DFT results

When SbRh3 [Pm-3m] (+1.2% biaxial strain parallel to (001)) is calculated with PET-OMat-S (machine-learned potential) (remark: without LO-TO splitting), the ω_max(Γ) is 210 cm-1.
We ran PBEsol on MgZrN2 [R-3m] (remark: without LO-TO splitting) and found that its ω_max(Γ) is 627 cm-1.
When Zr3FeRh2 [P4/mmm] is calculated with PBEsol, the density of states within about 0.2 eV of the Fermi energy is 0.883 states/eV per atom, the near-E_F spin polarization is 10.51 %, the G_Hill is 34.58 GPa, the Young's modulus (Voigt–Reuss–Hill average) is 97.13 GPa, the c11 is 197.7 GPa and the c12 is 136.3 GPa.
When ScBi3Se3Te3 [R3m] is calculated with rVV10, the volume per atom is 31.7 Å^3/atom.